{"compound": "Cd10SeSTe8", "space_group": "Cm", "method": "GGA-PBE", "average distance d_avg from Se to the 4 nearest atoms [Å]": 2.763, "average distance d_avg from S to the 4 nearest atoms [Å]": 2.669}